Computed values

At the r2SCAN level, Y6Al2O (Fm-3m) shows an Y RMS displacement per axis at 298 K of 0.102 angstrom, an Al RMS displacement per axis at 298 K of 0.101 angstrom and an O RMS displacement per axis at 298 K of 0.093 angstrom.
At the r²SCAN+rVV10 level, CaMg₂Sb₂ (P-3m1) shows a Ca RMS displacement per axis at 298 K of 0.111 angstrom, a Mg RMS displacement per axis at 298 K of 0.109 angstrom and a Sb RMS displacement per axis at 298 K of 0.095 angstrom.